{"compound": "Ba3Ge6O9N4", "space_group": "P3", "method": "DFT (r2SCAN)", "rms vibrational amplitude of barium in the c direction at 298 K [angstrom]": 0.105, "298 K rms displacement ⟨u_⊥c²⟩^(1/2) of barium atoms [angstrom]": 0.095, "rms vibrational amplitude of germanium in the c direction at 298 K [angstrom]": 0.082, "298 K rms displacement ⟨u_⊥c²⟩^(1/2) of germanium atoms [angstrom]": 0.068, "rms vibrational amplitude of oxygen in the c direction at 298 K [angstrom]": 0.104, "298 K rms displacement ⟨u_⊥c²⟩^(1/2) of oxygen atoms [angstrom]": 0.107}
{"compound": "AuIn₅Te₈", "space_group": "C2", "method": "r2SCAN+rVV10", "square root of the a-axis mean-square displacement of Au at 298 K [angstrom]": 0.204, "rms displacement of Au along the b axis at 298 K [angstrom]": 0.177, "rms vibrational amplitude of gold in the c direction at 298 K [angstrom]": 0.189, "square root of the a-axis mean-square displacement of In at 298 K [angstrom]": 0.136, "rms displacement of In along the b axis at 298 K [angstrom]": 0.134, "rms vibrational amplitude of indium in the c direction at 298 K [angstrom]": 0.135}
{"compound": "Al₆O₁₁Sr₂", "space_group": "Pnnm", "method": "DFT (r2SCAN)", "square root of the a-axis mean-square displacement of Sr at 298 K [angstrom]": 0.097, "rms displacement of Sr along the b axis at 298 K [angstrom]": 0.080, "rms vibrational amplitude of strontium in the c direction at 298 K [angstrom]": 0.099, "square root of the a-axis mean-square displacement of Al at 298 K [angstrom]": 0.063, "rms displacement of Al along the b axis at 298 K [angstrom]": 0.067, "rms vibrational amplitude of aluminum in the c direction at 298 K [angstrom]": 0.061}
{"compound": "B₂Na₂S₅", "space_group": "Pnma", "method": "DFT (r2SCAN)", "square root of the a-axis mean-square displacement of Na at 298 K [angstrom]": 0.206, "rms displacement of Na along the b axis at 298 K [angstrom]": 0.181, "rms vibrational amplitude of sodium in the c direction at 298 K [angstrom]": 0.247, "square root of the a-axis mean-square displacement of B at 298 K [angstrom]": 0.144, "rms displacement of B along the b axis at 298 K [angstrom]": 0.164, "rms vibrational amplitude of boron in the c direction at 298 K [angstrom]": 0.148}
{"compound": "BiIn₂O₆Sc", "space_group": "R3", "method": "DFT (r2SCAN)", "rms vibrational amplitude of oxygen in the c direction at 298 K [angstrom]": 0.093, "298 K rms displacement ⟨u_⊥c²⟩^(1/2) of oxygen atoms [angstrom]": 0.082}
{"compound": "Hf2FeNiBi2", "space_group": "I-42d", "method": "DFT (r2SCAN)", "rms vibrational amplitude of bismuth in the c direction at 298 K [angstrom]": 0.065, "298 K rms displacement ⟨u_⊥c²⟩^(1/2) of bismuth atoms [angstrom]": 0.065}
{"compound": "B19 MoRh", "method": "DFT (r2SCAN)", "square root of the a-axis mean-square displacement of Mo at 298 K [angstrom]": 0.064, "rms displacement of Mo along the b axis at 298 K [angstrom]": 0.058, "rms vibrational amplitude of molybdenum in the c direction at 298 K [angstrom]": 0.055, "square root of the a-axis mean-square displacement of Rh at 298 K [angstrom]": 0.057, "rms displacement of Rh along the b axis at 298 K [angstrom]": 0.051, "rms vibrational amplitude of rhodium in the c direction at 298 K [angstrom]": 0.056}
{"compound": "Hf₃N₈Sc₅", "space_group": "R3̄m", "method": "DFT (r2SCAN)", "rms vibrational amplitude of scandium in the c direction at 298 K [angstrom]": 0.054, "298 K rms displacement ⟨u_⊥c²⟩^(1/2) of scandium atoms [angstrom]": 0.055, "rms vibrational amplitude of hafnium in the c direction at 298 K [angstrom]": 0.050, "298 K rms displacement ⟨u_⊥c²⟩^(1/2) of hafnium atoms [angstrom]": 0.049, "rms vibrational amplitude of nitrogen in the c direction at 298 K [angstrom]": 0.059, "298 K rms displacement ⟨u_⊥c²⟩^(1/2) of nitrogen atoms [angstrom]": 0.059}
{"compound": "MgAl2VO6", "space_group": "P1", "method": "r2SCAN+U", "square root of the a-axis mean-square displacement of Mg at 298 K [angstrom]": 0.064, "rms displacement of Mg along the b axis at 298 K [angstrom]": 0.065, "rms vibrational amplitude of magnesium in the c direction at 298 K [angstrom]": 0.070, "square root of the a-axis mean-square displacement of Al at 298 K [angstrom]": 0.058, "rms displacement of Al along the b axis at 298 K [angstrom]": 0.060, "rms vibrational amplitude of aluminum in the c direction at 298 K [angstrom]": 0.060}
{"compound": "Ag₃Bi₃MnSe₈", "space_group": "R3̄m", "method": "r2SCAN+rVV10", "rms vibrational amplitude of selenium in the c direction at 298 K [angstrom]": 0.119, "298 K rms displacement ⟨u_⊥c²⟩^(1/2) of selenium atoms [angstrom]": 0.128}
{"compound": "BiInLa₂O₇", "space_group": "Imma", "method": "DFT (r2SCAN)", "square root of the a-axis mean-square displacement of La at 298 K [angstrom]": 0.070, "rms displacement of La along the b axis at 298 K [angstrom]": 0.077, "rms vibrational amplitude of lanthanum in the c direction at 298 K [angstrom]": 0.074, "square root of the a-axis mean-square displacement of Bi at 298 K [angstrom]": 0.055, "rms displacement of Bi along the b axis at 298 K [angstrom]": 0.056, "rms vibrational amplitude of bismuth in the c direction at 298 K [angstrom]": 0.057}
{"compound": "Ba3ZrSn2O9", "space_group": "P-3m1", "method": "DFT (r2SCAN)", "rms vibrational amplitude of barium in the c direction at 298 K [angstrom]": 0.076, "298 K rms displacement ⟨u_⊥c²⟩^(1/2) of barium atoms [angstrom]": 0.076, "rms vibrational amplitude of zirconium in the c direction at 298 K [angstrom]": 0.053, "298 K rms displacement ⟨u_⊥c²⟩^(1/2) of zirconium atoms [angstrom]": 0.054, "rms vibrational amplitude of tin in the c direction at 298 K [angstrom]": 0.050, "298 K rms displacement ⟨u_⊥c²⟩^(1/2) of tin atoms [angstrom]": 0.050}
{"compound": "GeOSe₂Sr", "space_group": "P2₁2₁2₁", "method": "DFT (r2SCAN)", "square root of the a-axis mean-square displacement of O at 298 K [angstrom]": 0.110, "rms displacement of O along the b axis at 298 K [angstrom]": 0.107, "rms vibrational amplitude of oxygen in the c direction at 298 K [angstrom]": 0.119, "square root of the a-axis mean-square displacement of Se at 298 K [angstrom]": 0.136, "rms displacement of Se along the b axis at 298 K [angstrom]": 0.117, "rms vibrational amplitude of selenium in the c direction at 298 K [angstrom]": 0.128}
{"compound": "CrN", "space_group": "P6₃/mmc", "method": "DFT (r2SCAN)", "rms vibrational amplitude of chromium in the c direction at 298 K [angstrom]": 0.049, "298 K rms displacement ⟨u_⊥c²⟩^(1/2) of chromium atoms [angstrom]": 0.051, "rms vibrational amplitude of nitrogen in the c direction at 298 K [angstrom]": 0.057, "298 K rms displacement ⟨u_⊥c²⟩^(1/2) of nitrogen atoms [angstrom]": 0.056}
{"compound": "FeO₈Rh₃Zn₂", "space_group": "R3̄m", "method": "r2SCAN+U", "rms vibrational amplitude of oxygen in the c direction at 298 K [angstrom]": 0.070, "298 K rms displacement ⟨u_⊥c²⟩^(1/2) of oxygen atoms [angstrom]": 0.070}
{"compound": "SSc₂Si", "space_group": "R3̄m", "method": "DFT (r2SCAN)", "rms vibrational amplitude of scandium in the c direction at 298 K [angstrom]": 0.081, "298 K rms displacement ⟨u_⊥c²⟩^(1/2) of scandium atoms [angstrom]": 0.080, "rms vibrational amplitude of silicon in the c direction at 298 K [angstrom]": 0.072, "298 K rms displacement ⟨u_⊥c²⟩^(1/2) of silicon atoms [angstrom]": 0.082, "rms vibrational amplitude of sulfur in the c direction at 298 K [angstrom]": 0.076, "298 K rms displacement ⟨u_⊥c²⟩^(1/2) of sulfur atoms [angstrom]": 0.076}
{"compound": "AlBa₂ScSe₅", "space_group": "Cmc2₁", "method": "r2SCAN+rVV10", "square root of the a-axis mean-square displacement of Ba at 298 K [angstrom]": 0.092, "rms displacement of Ba along the b axis at 298 K [angstrom]": 0.117, "rms vibrational amplitude of barium in the c direction at 298 K [angstrom]": 0.115, "square root of the a-axis mean-square displacement of Sc at 298 K [angstrom]": 0.094, "rms displacement of Sc along the b axis at 298 K [angstrom]": 0.103, "rms vibrational amplitude of scandium in the c direction at 298 K [angstrom]": 0.103}
{"compound": "MgFeP4O12", "space_group": "C2/c", "method": "r2SCAN+U", "square root of the a-axis mean-square displacement of Mg at 298 K [angstrom]": 0.083, "rms displacement of Mg along the b axis at 298 K [angstrom]": 0.076, "rms vibrational amplitude of magnesium in the c direction at 298 K [angstrom]": 0.083, "square root of the a-axis mean-square displacement of Fe at 298 K [angstrom]": 0.079, "rms displacement of Fe along the b axis at 298 K [angstrom]": 0.080, "rms vibrational amplitude of iron in the c direction at 298 K [angstrom]": 0.075}
{"compound": "CCsNS", "space_group": "Pnma", "method": "r2SCAN+rVV10", "square root of the a-axis mean-square displacement of N at 298 K [angstrom]": 0.208, "rms displacement of N along the b axis at 298 K [angstrom]": 0.206, "rms vibrational amplitude of nitrogen in the c direction at 298 K [angstrom]": 0.195, "square root of the a-axis mean-square displacement of S at 298 K [angstrom]": 0.199, "rms displacement of S along the b axis at 298 K [angstrom]": 0.210, "rms vibrational amplitude of sulfur in the c direction at 298 K [angstrom]": 0.199}
{"compound": "Cu₃Se₂Te₂V", "space_group": "Cmm2", "method": "DFT (r2SCAN)", "square root of the a-axis mean-square displacement of Cu at 298 K [angstrom]": 0.116, "rms displacement of Cu along the b axis at 298 K [angstrom]": 0.119, "rms vibrational amplitude of copper in the c direction at 298 K [angstrom]": 0.118, "square root of the a-axis mean-square displacement of V at 298 K [angstrom]": 0.085, "rms displacement of V along the b axis at 298 K [angstrom]": 0.088, "rms vibrational amplitude of vanadium in the c direction at 298 K [angstrom]": 0.088}
{"compound": "Ag₂BeSe₄Sn", "space_group": "I4̄", "method": "r2SCAN+rVV10", "rms vibrational amplitude of silver in the c direction at 298 K [angstrom]": 0.188, "298 K rms displacement ⟨u_⊥c²⟩^(1/2) of silver atoms [angstrom]": 0.181, "rms vibrational amplitude of beryllium in the c direction at 298 K [angstrom]": 0.128, "298 K rms displacement ⟨u_⊥c²⟩^(1/2) of beryllium atoms [angstrom]": 0.125, "rms vibrational amplitude of tin in the c direction at 298 K [angstrom]": 0.115, "298 K rms displacement ⟨u_⊥c²⟩^(1/2) of tin atoms [angstrom]": 0.113}
{"compound": "Fe2PdO5", "space_group": "C2/c", "method": "r2SCAN+U", "square root of the a-axis mean-square displacement of Fe at 298 K [angstrom]": 0.064, "rms displacement of Fe along the b axis at 298 K [angstrom]": 0.067, "rms vibrational amplitude of iron in the c direction at 298 K [angstrom]": 0.067, "square root of the a-axis mean-square displacement of Pd at 298 K [angstrom]": 0.055, "rms displacement of Pd along the b axis at 298 K [angstrom]": 0.049, "rms vibrational amplitude of palladium in the c direction at 298 K [angstrom]": 0.051}
{"compound": "K2PdAs2", "space_group": "Cmcm", "method": "r2SCAN+rVV10", "square root of the a-axis mean-square displacement of As at 298 K [angstrom]": 0.132, "rms displacement of As along the b axis at 298 K [angstrom]": 0.142, "rms vibrational amplitude of arsenic in the c direction at 298 K [angstrom]": 0.127}
{"compound": "Be2SnGeP4", "space_group": "I-4", "method": "DFT (r2SCAN)", "rms vibrational amplitude of beryllium in the c direction at 298 K [angstrom]": 0.089, "298 K rms displacement ⟨u_⊥c²⟩^(1/2) of beryllium atoms [angstrom]": 0.089, "rms vibrational amplitude of tin in the c direction at 298 K [angstrom]": 0.079, "298 K rms displacement ⟨u_⊥c²⟩^(1/2) of tin atoms [angstrom]": 0.077, "rms vibrational amplitude of germanium in the c direction at 298 K [angstrom]": 0.076, "298 K rms displacement ⟨u_⊥c²⟩^(1/2) of germanium atoms [angstrom]": 0.076}